Calculated properties

Crystal, Space group, Functional, Result
Zn6Ti, R-3m, r²SCAN, E_form -0.12 eV per atom
PdPtZn, Pm, r²SCAN, elastic stiffness C44 64.7 GPa; elastic stiffness C55 38.6 GPa; elastic stiffness C66 80.7 GPa; elastic stiffness C15 -12.3 GPa; elastic stiffness C25 14.4 GPa; elastic stiffness C35 -5.3 GPa
YRh5SnP2, P4/mmm, r²SCAN, 4d-projected local density of states at the Fermi level per eV per yttrium atom 0.12; 4d-projected local density of states at the Fermi level per eV per rhodium atom 0.40; 5s-projected local density of states at the Fermi level per eV per tin atom 0.007; 5p-projected local density of states at the Fermi level per eV per tin atom 0.10; 3p-projected local density of states at the Fermi level per eV per phosphorus atom 0.093
WIn2CeO8, Cmmm, r²SCAN, avg. Bader charge (Ce) 2.41 e; avg. Bader charge (In) 2.03 e; avg. Bader charge (W) 3.17 e; avg. Bader charge (O) -1.20 e
SrZnAsO5H, P2_12_12_1, HSE, computed band gap 4.87 eV
YSc5, Cm, r²SCAN, net magnetization 0.68 μB per atom
Cr3KF9, Amm2, r²SCAN+U, cell volume per atom 14.4 Å3/atom
LaSO4Br, C2/m, r²SCAN, energy above the convex hull 25 meV/atom; cohesion energy 5.11 eV per atom; density ρ 4.32 g/cm3
ScCa2S3, P-3m1, r²SCAN, maximum ρλ over the transport axes 128 ×10⁻¹⁶ Ω m²
InMnIBr2, P2_1/m, r²SCAN+U+rVV10, DOS effective mass m*_DOS (holes) 2.7 m_0; effective density of states in the valence band at 300 K 1.1e+20 cm^-3; VB1–VB2 splitting in the spin channel of the VBM 0.56 eV
Sn2UK2S6, C2/m, r²SCAN+rVV10, avg. Bader charge (K) 0.82 e; avg. Bader charge (U) 2.15 e; avg. Bader charge (Sn) 1.15 e; avg. Bader charge (S) -1.02 e
CuIr2Ta, I4/mmm, r²SCAN, real part ε_1 of the complex permittivity for 633 nm light 0.57; Im(ε) at 633 nm 16
AlZn3Ag4Sr2, P-4m2, r²SCAN, G-modulus 11.7 GPa; E-modulus 33.0 GPa; transverse contraction ratio 0.41; density ρ 6.33 g/cm3; modulus of hydrostatic compression 59.4 GPa; universal anisotropic index 5.5
ZnRhZr6, R-3, r²SCAN, DOS at E_F 1.09 per eV per atom
Ti3Fe3Bi7O21, Cm, r²SCAN+U, VB1–VB2 splitting in the spin channel of the VBM 0.13 eV
Al3AuFe2, P4/mmm, r²SCAN, L* value 77; color coordinate a* 5; color parameter b* 9; C* 11